Calculated properties

[HISS] 4H-silicon carbide, Si_C-H_i pair, at the h site of C, total magnetic moment 1 μ_B for q = 0 and 0 μ_B for q = -1, metastable configuration for q = -1 (remark: one charge is never the lowest (negative U)): ΔQ in the one-dimensional configuration coordinate diagram (0/-1) = 1.25 amu^½ Å, ΔR_max between charge states 0 and -1 = 0.49 Å
[DD-r2SCAN] Si (silicon), Ga_Si-Cr_i pair, total magnetic moment 4 μB for q = +1 and 5 μB for q = 0: ΔQ in the one-dimensional configuration coordinate diagram (+1/0) = 1.13 amu^½ Å, ΔR_max between charge states +1 and 0 = 0.07 Å